Computed values

- CaNbP2O8 (space group C2/m), (001)-oriented surface, top layer a half layer of Ca, then O: r²SCAN position of filled surface states above the valence band edge 0.33 eV, mean of the two principal surface stresses (tension positive) -0.9 N/m
- CoFe5 (space group P-3m1), (0001)-oriented surface, top layer Fe, then Co: r²SCAN work function Φ 4.11 eV
- CaSrSeS (space group R3m), (10-17)-oriented surface, top layer a half layer of Ca, then S, from the bulk band edges: HSE IP 4.79 eV
- In2ZnF4 (space group P21/m): r²SCAN+rVV10 calculated VBM–CBM gap 1.02 eV
- wurtzite GaN, beryllium–zinc complex (BeGa–ZnGa): HSE (remark: the host may rearrange around Be_Ga–Zn_Ga(+1)) net spin moment at charge +1 1 Bohr magnetons
- Ruddlesden-Popper Sr2TiO4 (space group I4/mmm), neutral Ti vacancy, Ti-rich: r²SCAN defect formation energy 14.50 eV
- HgAg2GeS4 (space group Pc), (010)-oriented surface, top layer 2 S, then AgHg, from the bulk band edges: HSE conduction band minimum below the vacuum level 4.85 eV
- ZrSr6O8 (space group Fm-3m), chlorine dopant on an oxygen site (ClO), 24e (0.21, 0, 0): r²SCAN with HSE06 band edges (remark: further charges may be stable) emission bandwidth at 300 K for hole capture by a center of charge 0 0.69 eV